1. hydrogen interstitial (H_i) in the vicinity of the monolayer MoS2/a-SiO2 interface, 0.4 Å into the monolayer MoS2 from interface 2, bonded to 1 O at charge +1, bonded to 1 S at charge -1: TASK (remark: one site in one model; one charge is only metastable; the same calculation in HSE06 missed its lab check) transition level above valence band of monolayer MoS2 (+1/0) 1.85 eV, transition level above valence band of monolayer MoS2 (+1/-1) 1.80 eV
2. V_S near the interface of amorphous HfO2 deposited on monolayer MoS2, 1.5 Å into the monolayer MoS2 from interface 1, at a site bonded to 3 Mo: HSE06+D3(BJ) (remark: one site in one model; this method missed its lab check) transition level above valence band of monolayer MoS2 (+1/0) 0.19 eV, transition level below conduction band of monolayer MoS2 (+1/0) 1.93 eV, transition level above valence band of amorphous HfO2 (+1/0) 1.01 eV, transition level below conduction band of amorphous HfO2 (+1/0) 4.54 eV